First-principles data

| Formula | Symmetry | System | Functional | Remark | Result |
|---|---|---|---|---|---|
| rock-salt LuBi | - | - | rSCAN | - | density of states within about 0.2 eV of the Fermi energy 0.117 states/eV per atom |
| FeCoSi4 | C2/m, no. 12 | (001)-oriented surface, film thickness 12.9 Å | WC | doubtful | density of states within about 0.2 eV of the Fermi energy 0.571 states/eV per atom |
| TaN | P-62m, no. 189 | (10-10)-oriented surface, film thickness 16.6 Å | AM05 | - | density of states within about 0.2 eV of the Fermi energy 0.245 states/eV per atom |
| hexagonal WN | P-6m2, no. 187 | (11-20)-oriented surface, film thickness 10.0 Å | optB86b-vdW | - | density of states within about 0.2 eV of the Fermi energy 0.451 states/eV per atom |
| MnP | Pnma, no. 62 | (100)-oriented surface, film thickness 5.1 Å | DFT (PBE) | - | density of states within about 0.2 eV of the Fermi energy 0.702 states/eV per atom; spin polarisation in the vicinity of the Fermi level -29.54 %; largest atomic spin magnetic moment 2.680 μ_B |
| VCrMo2N4 | P-3m1, no. 164 | (11-20)-oriented surface, film thickness 4.2 Å | revPBE | doubtful | density of states within about 0.2 eV of the Fermi energy 0.613 states/eV per atom |
| HfTiSi2 | Pmn21, no. 31 | - | r2SCAN meta-GGA | - | density of states within about 0.2 eV of the Fermi energy 0.237 states/eV per atom |
| MnZn | Pm-3m, no. 221 | (110)-oriented surface, film thickness 4.2 Å | WC | - | density of states within about 0.2 eV of the Fermi energy 1.420 states/eV per atom; spin polarisation in the vicinity of the Fermi level -68.49 %; largest atomic spin magnetic moment 3.134 μ_B |
| NbTaC2 | P4/mmm, no. 123 | (110)-oriented surface, film thickness 11.1 Å | DFT (PBEsol) | - | density of states within about 0.2 eV of the Fermi energy 0.352 states/eV per atom |
| HfMo2Si6 | C222, no. 21 | - | rev-vdW-DF2 | - | density of states within about 0.2 eV of the Fermi energy 0.253 states/eV per atom |
| WRuN | P4/nmm | (100) surface, 4.2 Å film | vdW-DF-C09 | - | density of states within about 0.2 eV of the Fermi energy 0.709 states/eV per atom |
| LaScTe | P4/nmm, no. 129 | (100)-oriented surface, film thickness 4.4 Å | r2SCAN meta-GGA | - | density of states within about 0.2 eV of the Fermi energy 1.405 states/eV per atom |
| VCrSe2 | P-3m1 | - | vdW-DF-cx | not the ground state | density of states within about 0.2 eV of the Fermi energy 0.924 states/eV per atom; Fermi velocity averaged over the Fermi surface 2.436 10⁵ m/s; spin polarisation in the vicinity of the Fermi level 51.41 %; largest atomic spin magnetic moment 3.037 μ_B |
| C54-TiSi2 | - | (001)-oriented surface, film thickness 4.3 Å | r2SCAN meta-GGA | - | density of states within about 0.2 eV of the Fermi energy 0.677 states/eV per atom |
| fcc Cd | - | (111)-oriented surface, film thickness 7.6 Å | DFT (PBE) | doubtful: the k-mesh, or the interpolation on it, may be too coarse | density of states within about 0.2 eV of the Fermi energy 0.307 states/eV per atom |
| 6R-TaSe2 | - | nanosheet, N = 4 layers | r2SCAN meta-GGA | - | density of states within about 0.2 eV of the Fermi energy 0.613 states/eV per atom |